{"compound": "orthorhombic CCr3", "space_group": "No. 71", "method": "MACE-MPA-0 (machine-learned potential)", "formation energy [eV/atom]": 0.04}
{"compound": "triclinic AsF4O4P3", "space_group": "No. 1", "method": "r2SCAN+D3(BJ)", "remark": "doubtful: it relaxed to a cell whose proportions differ from the given one's by over 8%", "formation energy [eV/atom]": -1.94}
{"compound": "trigonal CdPb2Se2Te", "space_group": "No. 156", "method": "DFT-PBEsol", "formation energy [eV/atom]": -0.44}
{"compound": "rhombohedral LaNi2Si", "space_group": "No. 166", "method": "RPA@r2SCAN", "formation energy [eV/atom]": -0.57}
{"compound": "orthorhombic Fe4Si3SnY2", "space_group": "No. 38", "method": "hybrid DFT (HSE06)", "formation energy [eV/atom]": -0.48}
{"compound": "trigonal Al3AsBi3Ga", "space_group": "No. 156", "method": "r2SCAN+SOC", "formation energy [eV/atom]": -0.03}
{"compound": "orthorhombic CdHf2MgO6", "space_group": "No. 38", "method": "BEEF-vdW", "formation energy [eV/atom]": -2.79}
{"compound": "orthorhombic GeIrPt2", "space_group": "No. 69", "method": "DFT (LDA)", "formation energy [eV/atom]": -0.23}
{"compound": "Co4Ni4As3P", "space_group": "I4mm", "method": "hybrid DFT (HSE06)", "formation energy [eV/atom]": -0.16}
{"compound": "monoclinic BrClFr", "space_group": "No. 12", "method": "PET-MAD-S 1.6+D3(BJ) (machine-learned potential)", "formation energy [eV/atom]": -1.71}
{"compound": "Pd3Pt3Ag2", "space_group": "C2/m", "method": "DFT (r2SCAN)", "formation energy [eV/atom]": -0.05}
{"compound": "orthorhombic InScSe3Zn", "space_group": "No. 63", "method": "PET-OMAD-S (machine-learned potential)", "formation energy [eV/atom]": -0.98}